| compound | symmetry | functional | result |
|---|---|---|---|
| Ca-Au-Zn compound Ca₃AuZn₂ | P4/mmm | r²SCAN | imaginary part of the interband dielectric function at 0.5 eV 56; imaginary part of the interband dielectric function at 0.75 eV 20; imaginary part of the interband dielectric function at 1 eV 9.3; imaginary part of the interband dielectric function at 1.25 eV 5.8; imaginary part of the interband dielectric function at 1.5 eV 4.3; imaginary part of the interband dielectric function at 2 eV 3.5 |
| Nb-Au-Al compound Nb₆AuAl | Pm-3 | r²SCAN | imaginary part of the interband dielectric function at 0.5 eV 104; imaginary part of the interband dielectric function at 0.75 eV 67; imaginary part of the interband dielectric function at 1 eV 64; imaginary part of the interband dielectric function at 1.25 eV 50; imaginary part of the interband dielectric function at 1.5 eV 37; imaginary part of the interband dielectric function at 2 eV 28 |
| Zr₄Ge₃Si | Pm | r²SCAN | imaginary part of the interband dielectric function at 3 eV 14; imaginary part of the interband dielectric function at 5 eV 12 |
| Ni-Ag-Au compound NiAgAu₂ | P4/mmm | r²SCAN | imaginary part of the interband dielectric function at 3 eV 9.1; imaginary part of the interband dielectric function at 5 eV 5.0 |
| Zr₆IrAs₂ (zirconium iridium arsenide) | P-62m | r²SCAN | imaginary part of the interband dielectric function at 3 eV 12; imaginary part of the interband dielectric function at 5 eV 11 |
| TiMnNi2Pt2Al2 | P-4m2 | r²SCAN | imaginary part of the interband dielectric function at 3 eV 14; imaginary part of the interband dielectric function at 5 eV 8.4 |
| Y-Zn-In compound Y₄ZnIn | P4/mmm | r²SCAN | imaginary part of the interband dielectric function at 0.5 eV 50; imaginary part of the interband dielectric function at 0.75 eV 28; imaginary part of the interband dielectric function at 1 eV 34; imaginary part of the interband dielectric function at 1.25 eV 26; imaginary part of the interband dielectric function at 1.5 eV 18; imaginary part of the interband dielectric function at 2 eV 16 |
| gold(I) phosphide (Au₃P) | Pmmn | r²SCAN | imaginary part of the interband dielectric function at 3 eV 10; imaginary part of the interband dielectric function at 5 eV 7.4 |